Relaxed structures from a DFT study of these cases:
- isopropoxodimethylaluminium adsorbed on a full inhibitor layer of butanethiol (bound by BuSH → C4H9S* + ½ H2; 6.1 per nm²) on bare W(110)
- the reaction AlMe2(OiPr) → AlMe(OiPr)* + Me* (AlMe2(OiPr) = isopropoxodimethylaluminium) at a full inhibitor layer of butanethiol (bound by BuSH → C4H9S* + ½ H2; 6.1 per nm²) on bare W(110)
- the reaction AlMe2(OiPr) → AlC4H10O* + CH3* (AlMe2(OiPr) = isopropoxodimethylaluminium) at a full inhibitor layer of butanethiol (bound by BuSH → C4H9S* + ½ H2; 6.1 per nm²) on bare W(110)
- the reaction [C4H9S]* + AlMe2(OiPr) → Me* + [C4H9S]AlMe(OiPr) (AlMe2(OiPr) = isopropoxodimethylaluminium) at a full inhibitor layer of butanethiol (bound by BuSH → C4H9S* + ½ H2; 6.1 per nm²) on bare W(110)
- isopropoxodimethylaluminium adsorbed on a full inhibitor layer of butanethiol (bound by BuSH → C4H9S* + ½ H2; 6.1 per nm²), less one molecule per cell, on bare W(110)
- the reaction AlMe2(OiPr) → AlMe(OiPr)* + Me* (AlMe2(OiPr) = isopropoxodimethylaluminium) at a full inhibitor layer of butanethiol (bound by BuSH → C4H9S* + ½ H2; 6.1 per nm²), less one molecule per cell, on bare W(110)
- the reaction [C4H9S]* + AlMe2(OiPr) → Me* + [C4H9S]AlMe(OiPr) (AlMe2(OiPr) = isopropoxodimethylaluminium) at a full inhibitor layer of butanethiol (bound by BuSH → C4H9S* + ½ H2; 6.1 per nm²), less one molecule per cell, on bare W(110)
- the reaction AlMe2(OiPr) → AlC4H10O* + CH3* (AlMe2(OiPr) = isopropoxodimethylaluminium) at a full inhibitor layer of butanethiol (bound by BuSH → C4H9S* + ½ H2; 6.1 per nm²), less one molecule per cell, on bare W(110)

They can include metastable forms and reference structures, such as a clean host or a free molecule. Learned potentials proposed many of the starting structures, and made any amorphous part.

A slab (AlC37H85OS8W84), relaxed in r2SCAN+rVV10 with the first 42 atoms held:
216
Lattice="12.9382 0 0 -5.9863 11.47 0 0 0 30" pbc="T T F"
W 3.862 0.273 6
W 11.586 0.819 6
W 6.373 1.365 6
W 1.159 1.912 6
W 8.883 2.458 6
W 3.669 3.004 6
W -1.545 3.55 6
W 6.179 4.096 6
W 0.965 4.643 6
W 8.69 5.189 6
W 3.476 5.735 6
W -1.738 6.281 6
W 5.986 6.827 6
W 0.772 7.374 6
W 8.497 7.92 6
W 3.283 8.466 6
W -1.931 9.012 6
W 5.793 9.558 6
W 0.579 10.104 6
W -4.635 10.651 6
W 3.09 11.197 6
W 0 0 8.235
W 7.724 0.546 8.235
W 2.51 1.092 8.235
W 10.235 1.639 8.235
W 5.021 2.185 8.235
W -0.193 2.731 8.235
W 7.531 3.277 8.235
W 2.317 3.823 8.235
W 10.042 4.37 8.235
W 4.828 4.916 8.235
W -0.386 5.462 8.235
W 7.338 6.008 8.235
W 2.124 6.554 8.235
W -3.09 7.101 8.235
W 4.635 7.647 8.235
W -0.579 8.193 8.235
W 7.145 8.739 8.235
W 1.931 9.285 8.235
W -3.283 9.832 8.235
W 4.441 10.378 8.235
W -0.772 10.924 8.235
W 8.873 2.467 10.447
W 8.485 7.925 10.443
W -4.623 10.641 10.441
W 3.872 0.29 10.478
W 11.58 0.807 10.489
W 6.374 1.365 10.46
W 1.159 1.9 10.479
W 3.679 3.013 10.45
W -1.55 3.548 10.487
W 6.161 4.088 10.47
W 0.965 4.654 10.505
W 8.694 5.187 10.451
W 3.47 5.742 10.48
W -1.737 6.296 10.46
W 5.985 6.816 10.452
W 0.761 7.37 10.501
W 3.275 8.462 10.458
W -1.932 8.995 10.46
W 5.802 9.571 10.494
W 0.566 10.094 10.467
W 3.112 11.2 10.476
W 7.696 0.577 12.603
W 2.513 1.108 12.605
W -0.234 2.681 12.613
W 7.546 3.33 12.628
W 10.061 4.384 12.634
W 7.359 6.003 12.625
W -3.08 7.1 12.643
W 7.176 8.732 12.619
W -3.29 9.806 12.637
W -0.825 10.875 12.588
W 2.293 3.801 12.656
W 4.833 4.905 12.66
W -0.359 5.444 12.722
W 2.232 6.582 12.722
W 4.707 7.62 12.666
W 1.849 9.31 12.656
W 4.368 10.294 12.717
W 6.972 11.408 12.748
W 10.156 1.657 12.759
W 5.007 2.231 12.821
W -0.559 8.156 12.798
S 11.266 0.319 14.405
S 6.144 0.713 14.417
S 9.075 3.13 14.533
S 0.631 3.991 14.458
S 6.314 7.193 14.491
S -4.153 11.162 14.513
S -1.79 6.848 14.628
C 0.433 8.961 14.617
H 1.422 9.564 14.625
S 4.341 3.678 14.714
H 2.418 5.749 14.666
Al 3.341 8.543 14.777
H -0.195 9.7 15.12
C 2.697 6.677 15.204
H 0.62 8.131 15.296
H 7.82 8.812 15.55
H 3.615 6.352 15.705
H 3.547 0.851 15.767
H 1.976 1.64 15.942
H 6.171 4.818 15.87
H 9.057 5.125 15.855
C 6.904 8.315 15.88
C 2.491 0.676 15.977
C 9.537 4.159 16.034
H 10.619 4.303 15.977
H 1.923 6.845 15.951
H -1.785 8.917 15.956
H 6.113 9.061 15.991
H 1.578 11.167 16.027
C 6.941 0.593 16.099
C 11.678 0.898 16.112
H 7.612 1.456 16.117
H 11.457 1.965 16.066
H 6.208 3.068 16.133
C 5.561 3.944 16.108
H -0.181 0.766 16.171
H -3.233 7.93 16.204
C -2.143 7.905 16.15
C 0.876 4.433 16.277
H 0.504 5.455 16.317
H 1.964 4.445 16.364
O 3.418 9.214 16.371
H 7.908 6.777 17.002
H 9.883 0.331 17.146
C 7.105 7.51 17.148
C 10.967 0.203 17.246
H -0.451 7.152 17.214
H -3.128 10.465 17.25
H 5.153 10.597 17.187
C 6.025 0.562 17.302
H 5.35 1.422 17.283
H 0.547 2.567 17.322
H 8.002 3.399 17.318
C 9.089 3.512 17.33
H 4.151 5.02 17.315
H 0.921 9.321 17.275
H -4.775 11.049 17.308
H -0.595 11.136 17.273
C -3.73 11.381 17.265
H 9.507 2.502 17.406
C 0.271 3.621 17.396
H -0.821 3.665 17.366
C 4.761 4.112 17.388
H 6.199 6.931 17.357
C -1.525 7.269 17.376
H 4.044 3.284 17.478
H -1.926 6.258 17.49
H 1.392 7.67 17.701
C 3.04 9.064 17.712
C 1.571 8.725 17.915
H 3.751 7.046 17.986
H -4.544 8.901 18.148
H 3.221 10.031 18.201
C 7.437 8.412 18.335
C 3.89 8.032 18.437
H 4.942 8.295 18.385
H 6.707 9.229 18.382
C 2.578 0.713 18.522
H 3.624 1.027 18.495
H 1.989 1.635 18.526
H 9.06 5.326 18.479
C 6.855 0.579 18.587
H 12.548 0.641 18.629
C 11.458 0.75 18.585
H 7.465 1.489 18.601
H 11.269 1.826 18.63
C 9.493 4.323 18.559
H 10.578 4.467 18.554
H 6.359 4.968 18.557
H -1.3 9.047 18.565
H 1.577 11.219 18.558
H 6.173 3.238 18.741
H 1.876 4.137 18.727
C 0.782 4.204 18.719
C 5.611 4.172 18.65
H 0.548 5.275 18.738
C -1.758 8.055 18.662
H -2.829 8.225 18.79
H 1.291 8.902 18.957
H 3.602 7.971 19.492
H 8.228 6.892 19.673
C 7.472 7.682 19.67
C 10.834 0.073 19.796
H 9.747 0.193 19.8
H -0.138 7.195 19.83
H -3.078 10.479 19.825
H 5.059 10.47 19.806
C -3.672 11.397 19.801
C 6.027 0.495 19.861
C 9.08 3.685 19.879
C 4.775 4.389 19.905
H 4.229 5.334 19.852
H 6.508 7.213 19.887
C -1.217 7.351 19.9
H -4.724 11.106 19.876
H -0.572 11.059 19.873
H 5.353 1.349 19.96
H 0.468 2.481 20.012
H 9.512 2.686 19.985
C 0.221 3.545 19.972
H -0.867 3.63 20.019
H 4.038 3.589 20.024
H 7.996 3.586 19.951
H -1.685 6.371 20.026
H 7.706 8.365 20.489
H 2.565 0.511 20.689
H 6.668 0.476 20.745
H 11.219 0.499 20.726
H 9.416 4.284 20.729
H 5.394 4.409 20.805
H -1.412 7.93 20.806
H 0.628 4.014 20.87

A slab (AlC37H85OS8W84), relaxed in r2SCAN+rVV10 with the first 42 atoms held:
216
Lattice="12.9382 0 0 -5.9863 11.47 0 0 0 30" pbc="T T F"
W 3.862 0.273 6
W 11.586 0.819 6
W 6.373 1.365 6
W 1.159 1.912 6
W 8.883 2.458 6
W 3.669 3.004 6
W -1.545 3.55 6
W 6.179 4.096 6
W 0.965 4.643 6
W 8.69 5.189 6
W 3.476 5.735 6
W -1.738 6.281 6
W 5.986 6.827 6
W 0.772 7.374 6
W 8.497 7.92 6
W 3.283 8.466 6
W -1.931 9.012 6
W 5.793 9.558 6
W 0.579 10.104 6
W -4.635 10.651 6
W 3.09 11.197 6
W 0 0 8.235
W 7.724 0.546 8.235
W 2.51 1.092 8.235
W 10.235 1.639 8.235
W 5.021 2.185 8.235
W -0.193 2.731 8.235
W 7.531 3.277 8.235
W 2.317 3.823 8.235
W 10.042 4.37 8.235
W 4.828 4.916 8.235
W -0.386 5.462 8.235
W 7.338 6.008 8.235
W 2.124 6.554 8.235
W -3.09 7.101 8.235
W 4.635 7.647 8.235
W -0.579 8.193 8.235
W 7.145 8.739 8.235
W 1.931 9.285 8.235
W -3.283 9.832 8.235
W 4.441 10.378 8.235
W -0.772 10.924 8.235
W 6.379 1.372 10.448
W 8.873 2.476 10.448
W 3.109 11.184 10.446
W 3.878 0.284 10.481
W 11.578 0.816 10.477
W 1.152 1.888 10.476
W 3.659 3.014 10.459
W -1.535 3.547 10.476
W 6.161 4.086 10.476
W 0.956 4.651 10.495
W 8.693 5.182 10.47
W 3.476 5.747 10.478
W -1.737 6.294 10.479
W 5.991 6.819 10.45
W 0.769 7.376 10.492
W 8.488 7.925 10.45
W 3.274 8.459 10.459
W -1.929 8.994 10.469
W 5.799 9.57 10.492
W 0.571 10.093 10.472
W -4.624 10.642 10.453
W 7.739 0.587 12.574
W 2.503 1.093 12.619
W 10.211 1.644 12.615
W 2.326 3.779 12.608
W 7.33 6.013 12.622
W 7.155 8.731 12.633
W -3.299 9.822 12.634
W -0.813 10.888 12.606
W -0.206 2.728 12.695
W 7.575 3.314 12.698
W 10.028 4.382 12.677
W 4.849 4.902 12.65
W -0.362 5.433 12.682
W 2.171 6.553 12.734
W -3.081 7.111 12.666
W 4.671 7.626 12.666
W 1.876 9.316 12.659
W 4.391 10.311 12.715
W 5.035 2.206 12.768
W -0.57 8.165 12.798
W 6.957 11.436 12.755
S 11.206 0.39 14.395
S 6.214 0.809 14.381
S 3.982 3.552 14.509
S 6.259 7.228 14.495
S -4.231 11.152 14.514
C 0.451 9.086 14.586
H 1.465 9.65 14.611
S 8.897 3.543 14.74
S 0.123 4.058 14.705
H 2.028 5.56 14.67
S -1.855 7.112 14.72
Al 3.216 8.244 14.776
H -0.16 9.862 15.053
C 2.304 6.482 15.212
H 0.571 8.277 15.303
H 7.497 9.089 15.537
H 3.366 0.944 15.793
H 7.466 5.165 15.849
H 3.155 6.143 15.811
H 1.764 1.708 15.851
H 1.448 6.661 15.866
C 6.684 8.441 15.874
H -1.79 9.256 15.928
C 2.303 0.761 15.962
H 5.105 5.163 15.951
H 9.173 5.594 15.996
H -3.374 8.482 16.001
H 5.762 9.02 15.962
C 6.894 0.787 16.105
H 7.519 1.684 16.137
H 11.309 3.096 16.117
H 5.751 3.521 16.118
C 4.832 4.113 16.087
C 8.457 4.772 16.071
H -1.687 4.866 16.061
C -2.301 8.304 16.085
H 1.58 11.394 16.085
C 11.684 0.439 16.174
H -0.531 1.256 16.238
C -1.028 4.003 16.163
H 6.223 10.966 16.324
O 3.428 8.945 16.352
H 10.006 1.529 16.968
H 3.855 11.246 17.026
H 8.023 7.323 17.138
C 10.55 0.599 17.159
H 5.213 1.554 17.206
H 3.058 4.53 17.221
C 7.01 7.73 17.171
H -0.68 11.27 17.176
C 2.026 0.052 17.272
C 5.91 0.713 17.251
H 3.573 2.869 17.295
C 3.947 3.895 17.295
H 0.476 4.977 17.337
H 6.342 6.869 17.283
H 1.078 9.674 17.316
H -3.387 10.592 17.304
H -5.014 11.237 17.307
H 7.764 3.275 17.44
C -0.18 4.1 17.419
C 8.515 4.072 17.422
H -0.872 7.337 17.357
C -1.922 7.647 17.398
H 0.493 3.235 17.478
H 9.485 3.577 17.531
H -2.494 6.718 17.501
H 1.056 7.925 17.53
C 3.028 8.78 17.692
H 2.99 6.629 17.92
C 1.517 8.851 17.877
H 4.595 7.346 18.106
C 3.538 7.487 18.314
H 5.849 9.106 18.321
H 7.552 9.492 18.271
H 3.476 9.615 18.256
H 1.807 1.847 18.437
C 6.848 8.663 18.368
C 2.336 0.89 18.508
H 3.401 1.131 18.525
H 5.133 5.177 18.545
H 7.295 5.449 18.521
H -1.588 9.453 18.507
C 11.132 0.598 18.575
C 6.675 0.734 18.576
H 11.904 1.373 18.639
H 7.241 1.668 18.639
C 4.692 4.177 18.597
C 8.278 4.989 18.616
H -1.644 5.083 18.646
H 8.997 5.813 18.589
C -2.149 8.518 18.625
H 1.439 11.411 18.559
H 5.535 3.481 18.686
C -0.995 4.204 18.703
H -3.206 8.801 18.674
H 5.667 11.121 18.743
H -1.663 3.342 18.787
H 1.266 8.974 18.936
H 3.401 7.505 19.399
H 9.517 1.714 19.496
C 10.1 0.809 19.672
C 7.041 8 19.726
H 3.413 11.443 19.721
C 1.955 0.196 19.81
C 5.805 0.584 19.815
C 3.802 4.085 19.829
H 2.989 4.812 19.772
H 8.047 7.587 19.832
H -0.771 11.134 19.779
H -5.103 11.457 19.845
H 5.108 1.419 19.921
H 3.349 3.096 19.922
C -0.119 4.293 19.944
H 0.543 5.162 19.89
H 6.331 7.182 19.874
H -0.69 7.534 19.892
C -1.741 7.832 19.922
H -3.503 10.716 19.921
H 0.513 3.406 20.044
H 7.662 3.459 20.033
C 8.371 4.289 19.964
H 9.372 3.887 20.137
H -2.332 6.927 20.093
H 6.892 8.721 20.533
H 6.419 0.551 20.718
H 2.202 0.816 20.675
H 10.576 0.902 20.651
H 4.367 4.283 20.742
H 8.146 4.981 20.779
H -1.881 8.487 20.785
H -0.715 4.385 20.854

A slab (C32H72S8W84), relaxed in r2SCAN+rVV10 with the first 42 atoms held:
196
Lattice="12.9382 0 0 -5.9863 11.47 0 0 0 27.5" pbc="T T F"
W 3.862 0.273 6
W 11.586 0.819 6
W 6.373 1.365 6
W 1.159 1.912 6
W 8.883 2.458 6
W 3.669 3.004 6
W -1.545 3.55 6
W 6.179 4.096 6
W 0.965 4.643 6
W 8.69 5.189 6
W 3.476 5.735 6
W -1.738 6.281 6
W 5.986 6.827 6
W 0.772 7.374 6
W 8.497 7.92 6
W 3.283 8.466 6
W -1.931 9.012 6
W 5.793 9.558 6
W 0.579 10.104 6
W -4.635 10.651 6
W 3.09 11.197 6
W 0 0 8.235
W 7.724 0.546 8.235
W 2.51 1.092 8.235
W 10.235 1.639 8.235
W 5.021 2.185 8.235
W -0.193 2.731 8.235
W 7.531 3.277 8.235
W 2.317 3.823 8.235
W 10.042 4.37 8.235
W 4.828 4.916 8.235
W -0.386 5.462 8.235
W 7.338 6.008 8.235
W 2.124 6.554 8.235
W -3.09 7.101 8.235
W 4.635 7.647 8.235
W -0.579 8.193 8.235
W 7.145 8.739 8.235
W 1.931 9.285 8.235
W -3.283 9.832 8.235
W 4.441 10.378 8.235
W -0.772 10.924 8.235
W 8.87 2.474 10.448
W 3.116 11.194 10.445
W 3.879 0.287 10.483
W 11.585 0.826 10.474
W 6.378 1.365 10.464
W 1.157 1.891 10.486
W 3.662 3.012 10.466
W -1.535 3.552 10.479
W 6.157 4.09 10.481
W 0.944 4.631 10.468
W 8.691 5.186 10.473
W 3.471 5.744 10.474
W -1.745 6.289 10.481
W 5.982 6.828 10.467
W 0.766 7.362 10.469
W 8.489 7.918 10.463
W 3.272 8.474 10.454
W -1.928 8.997 10.474
W 5.798 9.568 10.496
W 0.583 10.094 10.472
W -4.617 10.643 10.457
W 7.743 0.537 12.598
W 2.518 1.101 12.625
W 10.227 1.654 12.608
W 2.328 3.8 12.628
W 4.843 4.911 12.647
W 7.331 6.013 12.646
W 2.14 6.57 12.595
W 7.139 8.732 12.629
W 1.931 9.26 12.618
W -3.297 9.819 12.635
W -0.186 2.754 12.713
W 7.571 3.301 12.679
W 10.028 4.387 12.682
W -0.36 5.422 12.692
W -3.077 7.098 12.691
W 4.608 7.63 12.686
W -0.548 8.187 12.716
W 4.406 10.323 12.669
W -0.788 10.835 12.656
W 5.06 2.179 12.78
W -5.97 11.452 12.752
S 11.199 0.377 14.389
S 6.186 0.68 14.402
S 3.905 3.545 14.494
S 6.224 7.302 14.479
S -4.242 11.158 14.519
S 8.871 3.487 14.717
S -1.713 7.292 14.703
S 0.152 4.155 14.751
H 7.423 5.149 15.739
H 4.748 5.483 15.709
H 7.352 9.15 15.654
H 3.272 1.099 15.772
H 1.614 1.72 15.823
H -1.56 9.463 15.816
C 2.23 0.824 15.946
C 6.544 8.466 15.927
H 11.246 3.171 16.027
C 4.542 4.452 16.003
C 8.36 4.685 16.045
H -1.771 4.938 15.955
H -3.156 8.709 16.03
H 5.602 9.018 15.975
C 6.756 0.437 16.142
C -1.108 4.088 16.117
H 9.124 5.467 16.101
C -2.078 8.53 16.054
H 1.098 10.862 16.141
C 11.668 0.449 16.172
H 7.637 1.082 16.209
H 5.485 3.951 16.243
H -0.636 1.335 16.257
H 6.303 11.035 16.308
H 2.628 4.926 16.831
H 9.893 1.356 16.974
H 3.897 11.067 17.013
H 4.886 0.081 17.149
C 3.524 4.367 17.119
C 10.522 0.477 17.155
C 5.764 0.728 17.246
H 5.407 1.762 17.169
H 3.205 3.327 17.249
H 7.854 7.311 17.174
C 6.835 7.709 17.205
C 2.025 0.126 17.275
H 7.422 3.188 17.272
H 6.166 6.845 17.27
H -0.544 7.751 17.339
H -4.962 11.156 17.307
C 8.236 3.921 17.354
H -2.075 6.908 17.447
C -1.63 7.908 17.365
H -3.262 10.76 17.356
H 9.149 3.338 17.514
H 0.347 3.389 17.54
C -0.392 4.196 17.451
H 0.183 5.13 17.478
H 4.417 5.928 18.307
H 7.279 9.476 18.341
H 1.513 1.911 18.358
C 4.076 4.894 18.441
H 7.028 5.316 18.447
C 6.645 8.589 18.437
H 5.61 8.948 18.445
C 2.182 1.052 18.477
H 3.197 1.46 18.495
H -1.56 9.71 18.545
C 6.442 0.511 18.599
C 11.083 0.498 18.578
H 7.359 1.108 18.622
H 10.967 3.252 18.56
C -1.348 4.147 18.638
C 7.99 4.815 18.562
H -2.038 4.995 18.578
H 8.742 5.612 18.577
C -2.006 8.71 18.605
H -3.093 8.86 18.618
H 11.769 1.347 18.678
H 4.964 4.312 18.717
H 0.776 10.935 18.67
H 5.709 11.075 18.726
H 2.173 5.441 19.312
H 9.406 1.466 19.551
C 3.048 4.837 19.561
H 3.357 11.176 19.598
C 10.014 0.566 19.657
H 5.226 1.9 19.742
H 2.702 3.813 19.723
H 0.837 0.026 19.833
C 1.879 0.352 19.796
C 5.574 0.865 19.797
H 7.99 7.556 19.796
C 6.953 7.899 19.76
H 4.693 0.224 19.855
H 7.29 3.249 19.892
C 8.016 4.066 19.886
H 6.311 7.028 19.914
H -0.486 7.874 19.906
C -1.568 8.029 19.894
H -3.483 10.934 19.927
C -0.64 4.153 19.985
H -2.04 7.047 19.997
H 0.041 3.301 20.073
H 9.002 3.635 20.075
H -0.047 5.061 20.117
H 3.456 5.207 20.504
H 2.054 1.012 20.648
H 6.798 8.581 20.599
H 10.458 0.58 20.655
H 6.13 0.751 20.731
H 7.778 4.728 20.722
H -1.352 4.098 20.812
H -1.832 8.619 20.774

A slab (C29H66S7W84), relaxed in r2SCAN+rVV10 with the first 42 atoms held:
186
Lattice="12.9382 0 0 -5.9863 11.47 0 0 0 30" pbc="T T F"
W 3.862 0.273 6
W 11.586 0.819 6
W 6.373 1.365 6
W 1.159 1.912 6
W 8.883 2.458 6
W 3.669 3.004 6
W -1.545 3.55 6
W 6.179 4.096 6
W 0.965 4.643 6
W 8.69 5.189 6
W 3.476 5.735 6
W -1.738 6.281 6
W 5.986 6.827 6
W 0.772 7.374 6
W 8.497 7.92 6
W 3.283 8.466 6
W -1.931 9.012 6
W 5.793 9.558 6
W 0.579 10.104 6
W -4.635 10.651 6
W 3.09 11.197 6
W 0 0 8.235
W 7.724 0.546 8.235
W 2.51 1.092 8.235
W 10.235 1.639 8.235
W 5.021 2.185 8.235
W -0.193 2.731 8.235
W 7.531 3.277 8.235
W 2.317 3.823 8.235
W 10.042 4.37 8.235
W 4.828 4.916 8.235
W -0.386 5.462 8.235
W 7.338 6.008 8.235
W 2.124 6.554 8.235
W -3.09 7.101 8.235
W 4.635 7.647 8.235
W -0.579 8.193 8.235
W 7.145 8.739 8.235
W 1.931 9.285 8.235
W -3.283 9.832 8.235
W 4.441 10.378 8.235
W -0.772 10.924 8.235
W 8.87 2.475 10.443
W -1.773 6.295 10.433
W 3.879 0.273 10.466
W 11.597 0.837 10.485
W 6.395 1.358 10.455
W 1.16 1.912 10.533
W 3.689 2.987 10.45
W -1.532 3.549 10.487
W 6.178 4.092 10.47
W 0.957 4.638 10.487
W 8.684 5.187 10.459
W 3.469 5.71 10.496
W 5.972 6.819 10.476
W 0.781 7.367 10.489
W 8.477 7.921 10.46
W 3.262 8.446 10.475
W -1.93 9.003 10.453
W 5.786 9.569 10.49
W 0.579 10.098 10.464
W -4.624 10.645 10.455
W 3.09 11.189 10.476
W 7.756 0.495 12.616
W 2.55 1.068 12.65
W 10.219 1.624 12.581
W 4.86 4.898 12.64
W -0.492 5.493 12.579
W -0.612 8.243 12.637
W 7.14 8.733 12.639
W -3.296 9.821 12.617
W 4.425 10.334 12.636
W -0.741 10.919 12.608
W 5.064 2.132 12.651
W 7.568 3.268 12.679
W 2.435 3.736 12.736
W 10.021 4.397 12.663
W 7.337 6.009 12.651
W -3.103 7.104 12.669
W 4.626 7.621 12.66
W 1.941 9.246 12.703
W 6.972 11.423 12.745
W -0.16 2.812 12.799
W 2.092 6.569 12.756
S 0.905 4.696 14.326
S 11.707 1.24 14.384
S 4.136 3.405 14.528
S 6.248 7.28 14.48
S -4.205 11.054 14.52
S 8.96 3.475 14.716
S -1.628 7.282 14.668
C 2.091 7.835 14.665
H 2.049 8.972 14.747
H 1.204 7.525 15.227
H 2.996 7.627 15.248
H 9.233 0.319 15.589
H 7.952 5.476 15.703
H -2.348 9.374 15.697
H 6.738 9.366 15.655
H 4.368 10.445 15.744
H 2.072 1.617 15.822
H 5.775 4.63 15.824
H 3.513 0.582 15.869
H 4.174 5.392 15.906
C 6.866 8.315 15.927
C 2.424 0.592 15.969
C 4.711 4.441 15.982
C 8.742 4.788 16.016
H 9.683 5.346 16.038
H 7.935 8.093 16
C -1.66 8.584 16.007
H -0.647 8.997 16.026
C 11.206 0.912 16.14
C 0.923 4.877 16.163
C 4.072 11.403 16.2
H 0.605 5.907 16.339
H 10.918 1.891 16.528
H -1.011 4.008 16.451
H 1.966 4.762 16.462
H 0.318 2.868 16.612
H 12.098 0.555 16.656
C 0.005 3.891 16.849
H 5.031 8.164 17.03
H 1.559 10.647 17.071
C 6.097 7.942 17.177
H 5.055 2.806 17.327
H 3.392 3.347 17.28
C 4.429 3.705 17.277
H 6.164 6.86 17.336
C -2.025 7.954 17.34
H 2.626 9.261 17.267
H -3.715 10.412 17.333
H -5.139 11.413 17.272
C -4.045 11.454 17.27
H 7.444 3.712 17.363
C 8.457 4.134 17.359
H -1.56 6.961 17.409
H -3.107 7.778 17.382
H 9.132 3.279 17.494
C 3.584 11.176 17.629
C 2.378 10.245 17.674
H 9.307 0.674 18.072
H 4.397 10.768 18.242
H 6.508 9.753 18.262
H 2.064 1.793 18.423
C 0.01 4.099 18.362
H 4.032 5.47 18.439
H 8 5.975 18.388
C 6.604 8.672 18.416
C 2.407 0.755 18.5
H 3.502 0.799 18.512
C 4.662 4.575 18.507
H 5.696 4.935 18.505
C 8.637 5.093 18.533
H 9.667 5.468 18.526
H 7.677 8.481 18.535
C -1.583 8.781 18.543
H -0.492 8.879 18.522
H -1.976 9.799 18.46
H -0.339 5.113 18.587
H 1.042 4.043 18.731
H 2.016 10.109 18.695
H 11.044 3.143 18.759
H -0.509 2.062 18.895
C -0.855 3.08 19.091
H 4.788 8.454 19.58
C 5.86 8.26 19.679
H 0.8 0.126 19.815
C 1.893 0.139 19.795
C 4.375 3.835 19.807
H 5 2.943 19.896
H 3.333 3.509 19.851
H 7.3 4.098 19.926
C 8.334 4.449 19.879
H 5.985 7.191 19.872
H -3.114 8.055 19.899
C -2.026 8.159 19.862
H -3.753 10.576 19.901
H -1.6 7.159 19.984
H 8.98 3.584 20.052
H -0.839 3.238 20.171
H 6.221 8.803 20.554
H 2.236 0.697 20.668
H 4.565 4.466 20.678
H 8.487 5.149 20.703
H -1.718 8.761 20.719

A molecule (AlC8H19OS), relaxed in r2SCAN+rVV10:
30
AlC8H19OS
C -1.856 2.172 2.621
C -0.858 2.535 1.53
C -1.212 1.904 0.187
C -0.196 2.247 -0.888
S -0.598 1.526 -2.536
H -1.588 2.622 3.578
H -2.861 2.513 2.361
H -1.902 1.09 2.761
H 0.145 2.209 1.824
H -0.807 3.624 1.42
H -1.255 0.816 0.301
H -2.207 2.231 -0.131
H 0.799 1.914 -0.592
H -0.156 3.325 -1.053
Al 0.019 -0.531 -2.213
C -0.198 -1.927 -3.541
H -0.849 -2.726 -3.175
H 0.758 -2.392 -3.793
H -0.635 -1.546 -4.466
C 0.37 -2.122 1.269
C 1.158 -1.978 -0.022
C 2.651 -1.869 0.232
O 0.716 -0.812 -0.696
H 0.677 -3.014 1.819
H -0.699 -2.195 1.061
H 0.538 -1.247 1.901
H 0.971 -2.863 -0.651
H 3.195 -1.769 -0.707
H 2.857 -0.988 0.844
H 3.023 -2.752 0.756
